DFT results

Formula  Case  Method  Remark  (d_7,8 − d<sub>bulk</sub>)/d<sub>bulk</sub> for cation planes numbered from the face with higher E<sub>vac</sub> [%]  (d_8,9 − d<sub>bulk</sub>)/d<sub>bulk</sub> for cation planes numbered from the face with higher E<sub>vac</sub> [%]  (d_9,10 − d<sub>bulk</sub>)/d<sub>bulk</sub> for cation planes numbered from the face with higher E<sub>vac</sub> [%]
unsupported 10-cation-layer slab model of the (10-10) surface of α-Ga<sub>2</sub>O<sub>3</sub> (corundum, R-3c)  indices for (a, b, c) = (5.0, 5.0, 13.4) Å, 7 H<sub>2</sub>O(ads) per 67 Å² on each side  r2SCAN+rVV10  not checked against measurements; some molecules are loosely bound and turn easily; sensitive to the arrangement of H  0.5  -0.9  2.4